{"compound": "CdHgZn2Se4", "space_group": "I-4", "method": "WC", "remark": "doubtful: it includes the strain energy of another functional's geometry", "CdZnSe2–HgZnSe2 mixing energy (I-42d endmembers as reference) [meV atom⁻¹]": 0.240}